PBEsol+DMFT at 600 K with a fixed double counting gives MnCu5 (C2/m) a magnetic ions' share of the states at the poorer edge of the gap by DMFT, taken as 0 if there is no gap or a wide band sets it of 0.00 %.